- tetragonal Co$_{2}$ErSi$_{2}$ (space group I4/mmm, No. 139): DFT-r2SCAN shear modulus 111 GPa, Young's modulus 271 GPa
- trigonal LiRh$_{3}$Sc$_{2}$ (space group P-3m1, No. 164): DFT-r2SCAN shear modulus 49 GPa, Young's modulus 132 GPa
- SrLaAl (space group P63/mmc): DFT-r2SCAN shear modulus 26 GPa, Young's modulus 62 GPa
- orthorhombic CuK$_{2}$Sb (space group Cmcm, No. 63): DFT-r2SCAN shear modulus 9 GPa, Young's modulus 23 GPa
- LaSeS (space group P21/c): r2SCAN+rVV10 shear modulus 42 GPa, Young's modulus 105 GPa
- tetragonal GdRu$_{2}$Ta (space group P4/mmm, No. 123): DFT-r2SCAN shear modulus 68 GPa, Young's modulus 181 GPa
- orthorhombic Al$_{2}$B$_{2}$CoMn$_{2}$ (space group Cmmm, No. 65): DFT-r2SCAN shear modulus 137 GPa, Young's modulus 313 GPa
- cubic antiperovskite AsNSr$_{3}$: DFT-r2SCAN shear modulus 43 GPa, Young's modulus 101 GPa
- orthorhombic GaLa$_{2}$Pt$_{3}$Si$_{4}$ (space group Ibam, No. 72): DFT-r2SCAN shear modulus 66 GPa, Young's modulus 170 GPa
- cubic BeCd$_{3}$Se$_{4}$ (space group P-43m, No. 215): r2SCAN+rVV10 shear modulus 20 GPa, Young's modulus 55 GPa
- rhombohedral KS$_{8}$Ti$_{4}$ (space group R-3m, No. 166): DFT-r2SCAN shear modulus 18 GPa, Young's modulus 43 GPa
- monoclinic O$_{5}$W$_{2}$ (space group P2/m, No. 10): r2SCAN+U shear modulus 80 GPa, Young's modulus 214 GPa
- orthorhombic O$_{5}$SbV (space group Pnma, No. 62): r2SCAN+U shear modulus 53 GPa, Young's modulus 137 GPa
- monoclinic Al$_{6}$Co (space group C2/c, No. 15): DFT-r2SCAN shear modulus 44 GPa, Young's modulus 118 GPa
- Pr3Au5In (space group Pmn21): DFT-r2SCAN shear modulus 22 GPa, Young's modulus 60 GPa
- Mo2O5 (space group I-4): r2SCAN+U shear modulus 56 GPa, Young's modulus 148 GPa
- tetragonal BGaLi$_{2}$O$_{4}$ (space group I-4, No. 82): DFT-r2SCAN shear modulus 71.1 GPa, Young's modulus 179 GPa
- tetragonal AuLaSc (space group P4/nmm, No. 129): r2SCAN+rVV10 shear modulus 20 GPa, Young's modulus 54 GPa
- Sc4ZrO (space group C2/c): DFT-r2SCAN shear modulus 46 GPa, Young's modulus 117 GPa
- orthorhombic C$_{2}$Nb$_{3}$ (space group Immm, No. 71): DFT-r2SCAN shear modulus 134 GPa, Young's modulus 336 GPa
- orthorhombic AcGa$_{2}$Mg$_{4}$ (space group Cmmm, No. 65): DFT-r2SCAN shear modulus 34 GPa, Young's modulus 84 GPa
- Ni2Ge (space group Pnma): DFT-r2SCAN shear modulus 48 GPa, Young's modulus 134 GPa
- orthorhombic GaN$_{4}$Ti$_{6}$ (space group Cmcm, No. 63): DFT-r2SCAN shear modulus 132 GPa, Young's modulus 329 GPa
- trigonal Ga$_{2}$Li$_{3}$Ni$_{4}$ (space group P-3m1, No. 164): DFT-r2SCAN shear modulus 62 GPa, Young's modulus 156 GPa
- cubic perovskite BaO$_{3}$Pa: DFT-r2SCAN shear modulus 56 GPa, Young's modulus 145 GPa
- triclinic Ni$_{6}$Pt$_{5}$ (space group P1, No. 1): DFT-r2SCAN shear modulus 87 GPa, Young's modulus 229 GPa
- monoclinic O$_{17}$Sc$_{4}$Si$_{5}$Sr (space group P2$_{1}$/m, No. 11): r2SCAN+rVV10 shear modulus 68 GPa, Young's modulus 175 GPa
- orthorhombic Al$_{2}$Ca$_{3}$Ga$_{3}$ (space group Cmcm, No. 63): DFT-r2SCAN shear modulus 38 GPa, Young's modulus 92 GPa
- rhombohedral As$_{2}$MnSe$_{4}$ (space group R-3m, No. 166): r2SCAN+rVV10 shear modulus 21 GPa, Young's modulus 55 GPa
- orthorhombic Cu$_{7}$Pd (space group Cmmm, No. 65): DFT-r2SCAN shear modulus 57 GPa, Young's modulus 153 GPa
- rhombohedral MgN$_{2}$Zr (space group R-3m, No. 166): DFT-r2SCAN shear modulus 134 GPa, Young's modulus 325 GPa
- monoclinic AlCo$_{4}$Fe (space group C2/m, No. 12): DFT-r2SCAN shear modulus 102 GPa, Young's modulus 258 GPa